Calculations on an In atom (bonded to 6 O; 3.92 Å from the defect) at interstitial H (charge -1; as a hydroxyl; nearest metals Zn at 2.2 Å, Zn at 2.4 Å, Zn at 2.4 Å, Zn at 2.4 Å and Zn at 2.4 Å) in amorphous indium-zinc oxide (1:3 In:Zn) with r2SCAN (remark: not checked against measurements; a learned potential made the glass; it may ionize in a larger cell; metals trap two of the electrons, and in HSE06 such forms are almost never as stable as charge +1; without the cell's charged background, about 0.2 eV higher per unit of positive charge; with the core hole its sign may differ) yield an initial-state In 1s binding-energy shift (relative to its element's mean in the defect-free film) of 0.18 eV and an initial-state In 1s binding-energy shift (relative to the same atom without the defect) of 0.15 eV.
With ωB97M-V//ωB97X-D3(BJ), we obtain for the gas-phase ion-pair formation e⁻ + Ru(CO)3(py) → Ru(CO)2(py)⁻ + CO⁺ + e⁻ (py: pyridine) (remark: not checked against measurements) a thermochemical threshold energy at 0 K of 14.80 eV.
With r2SCAN, we obtain for a Ga atom (neighbours O at 1.84, 1.86, 1.87 and 1.89 Å; nearest metal Ga at 3.08 Å; 4.4 Å from the defect) at an O vacancy (charge +1; the missing O was bonded to 1 In and 2 Ga; nearest metals Ga at 1.6 Å, Ga at 1.7 Å, In at 2.6 Å, Ga at 3.3 Å and In at 3.7 Å) in amorphous indium-gallium oxide (1:5 In:Ga) (remark: a learned potential made the glass; this form is never the stable one in HSE06) a net s spin on the atom (in its PAW sphere) of 0.005 electrons, a net p spin on the atom (in its PAW sphere) of 0.005 electrons and a net d spin on the atom (in its PAW sphere) of 0.001 electrons.
With r²SCAN with semicore states, we obtain for a Ga atom (bonded to 4 O at 1.82 to 1.89 Å) (the 3rd highest in coupling of 3 such) in InGaZnO4 (amorphous, quench rate = 270 K/ps) (non-defective cell, melt-quench realization 6) (remark: such values missed their lab check; a learned potential made the glass) a quadrupole coupling C_Q of ⁷¹Ga of 11.9 MHz.